[PBEsol ΔSCF on r2SCAN+rVV10 geometries] bare Rh(111), Co atom (in C10H10Co2O4; bonded to 4 C and H, and to 2 Rh of the surface) of reacted dicobalt hexacarbonyl tert-butylacetylene (split into C10H10Co2O4 (on Rh) and 2 × CO (on Rh)), coverage 1.01 per nm² (remark: not checked against measurements; other products may be lower; less sure for a transition metal in a compound): core-level Co 2p3/2 binding-energy shift (relative to Co bonded to 5 C and Co in gaseous CCTBA, after adding the adsorbate-free surface's work function) = -2.67 eV
[optB88-vdW//rev-vdW-DF2] CH2CHCH adsorbed on Si-terminated IrSi(011) (axes b < a < c) (remark: the same calculation in rev-vdW-DF2 missed its lab check): energy of formation from CH₄(g) and H₂(g) = 2.40 eV
[r2SCAN] wurtzite Al₀.₇₅Sc₀.₂₅N:Si with 6.25% cation-site substitution and 2.08% of cation sites vacant for charge compensation, (0001)-oriented film at 0% biaxial strain, single Al₃₂Sc₁₂Si₃N₄₈ special quasirandom structure (remark: not checked against measurements): piezoelectrically stiffened longitudinal sound velocity along the c axis = 9.26 km/s
[ωB97M-V//ωB97X-D3(BJ)] gaseous POF2, name: difluorooxophosphorus (remark: not checked against measurements): ionisation energy (vertical) = 11.36 eV, AIE = 9.99 eV, electron affinity (vertical) = 2.50 eV, EA_ad = 3.36 eV, VDE (anion) = 3.94 eV
[HSE06] ZnO, Cu–F defect pair (CuZn–FO), charge +1, spin 1/2, about Cs symmetry, nucleus: Cu with 3 O at 1.87 to 1.90 Å, part of the defect and with the most spin: net unpaired spin inside the atomic Voronoi polyhedron = 0.757 electrons, spin-up minus spin-down s occupation in the atom's PAW sphere = 0.007 electrons, atomic p spin population ρp (PAW sphere) = 0.010 electrons, atomic d spin population ρd (PAW sphere) = 0.734 electrons
[PBEsol on rescaled r2SCAN geometries] Cu (space group Fm-3m), P-S pair (P on Cu's site and S on Cu's site), 108-site supercell, 3.69 Å apart, on lattice sites 3.57 Å apart, sharing 4 host neighbours (remark: the same calculation in r2SCAN missed its lab check on indium's pairs in Cu and Ag): E_bind (> 0 attractive, < 0 repulsive) = 0.057 eV
[rev-vdW-DF2//r2SCAN+rVV10] amorphous Al2O3 with 7.2 OH per nm², carrying the product of Ru(dmbd)(CO)3 → Ru(dmbd)(CO)2* + CO, reaction Ru(dmbd)(CO)2* + H2 → Ru(dmbd)(CO)2(H2) (which leaves the surface), 1.11 nm² cell (remark: not checked against measurements; one patch of a glass that a learned potential made; the slab has a lower form): activation energy from the adsorbed state = 0.74 eV, transition-state level, with the zero of energy at the separated reactants = 0.64 eV, reaction energy from the separated reactants to the adsorbed products = 0.17 eV, energy of the separated products relative to the separated reactants = 0.79 eV, E_des of the gaseous product = 0.62 eV
[PBEsol ΔSCF on r2SCAN+rVV10 geometries] pristine RuAl(110), Ru atom (in C14H17Ru; bonded to 8 C, and to 2 Al and Ru of the surface) of reacted Ru(EtCp)2 (split into C14H17Ru (on Al and Ru) and H (on Ru)), surface coverage 1.00 nm⁻² (remark: its lab check passed, but had no case like this; other products may be lower; less sure for a transition metal in a compound): Ru 3d5/2 core-level shift with respect to the substrate line = 1.28 eV